Al5GaN6 [P31m, trigonal], -4.5% uniaxial strain along [0001] / DFT-LDA / volume 10.1 Å³ per atom
Sc2VN3 [P-3m1, trigonal], +2.4% uniaxial strain along [11-20] / DFT-LDA / volume 10.0 Å³ per atom
HfTi7N8 [P2/m, monoclinic] / PET-OMAD-S (machine-learned potential) / volume 9.6 Å³ per atom
NbAsP [Cm, monoclinic], at 8 GPa / DFT (PBEsol) / volume 15.9 Å³ per atom
PbAl2ZrO6 [P4/mmm, tetragonal] / DFT (PBEsol) / volume 10.2 Å³ per atom
Au4Cu [R-3m] / RPBE / volume 17.7 Å³ per atom
InGa2AlAs4 [R3m, rhombohedral], -3% uniaxial strain along [0001] / GFN1-xTB (tight binding) / volume 23.4 Å³ per atom
Cu3Au-type Ni3Pt, +2.25% biaxial strain in the (001) plane / MEAM (force field) / volume 12.2 Å³ per atom
TaVN2 [P-6, hexagonal], -0.75% uniaxial strain along [1-100] / PET-OMAD-S (machine-learned potential) / volume 10.1 Å³ per atom
B2 IrAl, at 1.5 GPa / PET-OMat-S (machine-learned potential) / volume 13.6 Å³ per atom
LaYGa2O6 [P4/mmm, tetragonal], at 6 GPa / SevenNet-l3i5 (machine-learned potential) / volume 11.3 Å³ per atom
GeZnO2 [Cmmm] / DFT (PBE) / volume 15.5 Å³ per atom